DFT results

## Ac<sub>2</sub>NOCl (P3m1)
r2SCAN results
electron band mass: 0.35 m_0

## Hf<sub>3</sub>C<sub>2</sub>Sb (P6<sub>3</sub>/mmc)
r2SCAN results
average DOS within approximately ±0.4 eV of the Fermi level: 0.323 states/eV per atom

## Fe<sub>3</sub>LiC (Pm-3m)
MS-PBEl results
mean atomic volume: 11 Å3/atom

## Pt<sub>5</sub>Yb (Cm), -1% biaxial strain in the (001) plane
r2SCAN results
average DOS within approximately ±0.2 eV of the Fermi level: 0.768 states/eV per atom

## LiBi2NbO6 (P21/c)
PBEsol results
frequency of the lowest Γ-point optical mode (negative values denote imaginary frequencies): -43.78 cm⁻¹
one-third of the trace of the high-frequency dielectric tensor: 6.816
orientationally averaged refractive index in the long-wavelength limit: 2.611

## TlLuSe<sub>2</sub> (R-3m)
PET-OMat-S (machine-learned potential) results
elastic stiffness constant C<sub>44</sub>: 24.24 GPa
Voigt-Reuss-Hill Poisson ratio ν<sub>VRH</sub>: 0.258
longitudinal acoustic velocity (polycrystalline average): 3.045 km s⁻¹
polycrystalline shear wave velocity: 1.738 km s⁻¹
elastic Debye temperature θ<sub>D</sub>: 188.3 K

## GaIrFe<sub>6</sub> (R-3m)
PBEsol+SOC results
magnetic moment per atom: 1.9 μB per atom

## Al<sub>6</sub>P<sub>3</sub>AsSb<sub>2</sub> (P3m1), on the lattice of Ga6P3AsSb2
GW (G0W0@HSE06) results
calculated energy gap: 1.2 eV

## VNbF<sub>6</sub> (I4/mmm), +1% biaxial strain in the (110) plane
PBEsol results
magnetic moment per atom: 0.0 μB per atom

## CB<sub>4</sub>Cl<sub>6</sub>O (R3m)
HSE06+D3 results
frequency of the lowest Γ-point optical mode (negative values denote imaginary frequencies): 27.16 cm⁻¹

## InCuSi<sub>2</sub>O<sub>6</sub> (R3)
PBEsol results
remark: doubtful: the gap is so narrow that the bands may be inverted
electron band mass: 0.35 m_0

## C7H8N4S (P21)
LDA results
remark: doubtful
electron band mass: 6.42 m_0

## MnNa<sub>2</sub>F<sub>6</sub> (P-31m), spins ferromagnetic
r2SCAN results
magnetic moment per atom: 0.3 μB per atom

## CaIn<sub>2</sub>F<sub>4</sub> (I4/mmm)
r2SCAN+rVV10 results
strong-absorption edge at α = 10 × 10⁴ cm⁻¹: 2.187 eV
reflectance at 589 nm: 36.26 %
refractive index at 589 nm: 4.025
Im(ñ) at 589 nm: 0.104
refractive index at 193 nm: 1.107
Im(ñ) at 193 nm: 1.080

## GaAl5As6 (Pmm2), +1.2% biaxial strain in the (001) plane
r2SCAN results
calculated energy gap: 1.6 eV

## TlCaNaGe (F-43m)
r2SCAN results
calculated density: 5.645 g/cc
average nearest-neighbor distance: 3.191 Å
lattice parameter a: 7.369 Å
mean distance d<sub>avg</sub> of the 8 nearest atoms from the Ge site: 3.191 Å